formula; symmetry; case; method; remark; result
α-cristobalite SiO₂(101) surface with 4.9 single silanol groups per nm²; -; band of the umbrella of CH3 bonded to N (6 modes per cell) at the reacting site after the step Zn-O-H* + Hf(NMe2)4 → Zn-O-Hf(NMe2)3* + HNMe2 (earlier: ZnMe2 binds at O-H and loses Me as CH4, then H2O replaces the grafted group's Me with OH, releasing CH4), 1.6 nm² cell; r2SCAN+rVV10; "such values missed their lab check in r2SCAN+rVV10; the product may have lower forms"; "intensity-weighted mean harmonic frequency 1452 cm⁻¹; harmonic wavenumber with deuterium substituted for hydrogen 1105 cm⁻¹"
rutile TiO2; P42/mnm; Pd on Ti's site, charge -2, spin 1, about D2h symmetry, nucleus: Ti with 6 O at 1.86 to 2.00 Å, 3.57 Å from the atom with the most spin, mean of 4 alike; PBEsol on HSE06 geometries; "hardly checked against measurements for such a metal; much of the isotropic part may be the PAW potential's error; the orbital term is left out, and may be large"; isotropic part of the ⁴⁷Ti hyperfine tensor 1.20 MHz